Calculated properties

the Ho(0001)/RbNdO2(0001) interface was studied in r²SCAN+rVV10 with HSE06 band edges (remark: this method failed a lab check: a barrier's change between two metals on one substrate; 4f levels left out), where its electron barrier equals 4.03 eV and its hole barrier equals 0.76 eV. an amorphous BeO/ML WS2 gate stack was studied in r²SCAN with hybrid band edges (remark: a learned potential made the glass; this method failed its lab check), where its electron barrier equals 3.694 eV and its hole barrier equals 2.551 eV. the AlGaSb2(110)–ErSi interface was studied in r²SCAN with HSE06 band edges (remark: this method failed a lab check: a barrier's change between two contacts on one III–V crystal; this method failed a lab check: a barrier's change between two nitrides or other such compounds on Si or Ge; 4f levels left out), where its electron barrier equals 0.21 eV and its hole barrier equals 0.64 eV. the Al3Sc(111)–SnO2(110) interface was studied in r²SCAN+rVV10 with HSE06 band edges, where its electron barrier equals -0.53 eV. the β-Ga2O3(100)–Hf2Ga interface was studied in r²SCAN with HSE06 band edges (remark: this method failed its lab check), where its electron barrier equals 0.03 eV and its hole barrier equals 4.16 eV. Within r²SCAN with hybrid band edges, an amorphous Hf0.8P0.2O2.1/ML WSe2 gate stack (remark: a learned potential made the glass; this method failed its lab check) is found to have an electron barrier of 1.611 eV and a hole barrier of 3.583 eV. Within r²SCAN+rVV10 with HSE06 band edges, Fm-3m Co2MnSi(110) on Pnma YScO3(100) (remark: this method failed a lab check: a barrier's change between two metals on one substrate) is found to have an electron barrier of 2.77 eV and a hole barrier of 3.53 eV. Within r²SCAN+rVV10 with HSE06 band edges, the Sn(100)–CaO(001) interface is found to have an electron barrier of 2.53 eV.